First-principles data

- Al0.25Hf0.125O0.625 glass, zirconium-for-hafnium substitution: HSE (remark: this method missed its lab check; a learned potential made the glass) standard deviation over sites of the vertical level above valence band (charge -1 to 0) 0.26 eV